| Crystal | Theory | Mo-N distance (centre to ligand) [Å] | Mo-O distance (centre to ligand) [Å] | Intrinsic atomic orbital charge on the central Mo [e] | Bader charge on the central Mo [e] |
|---|---|---|---|---|---|
| gaseous Mo(NtBu)2(OEt)2 | PBE0-D3(BJ) | 1.729 | 1.889 | 1.54 | 2.45 |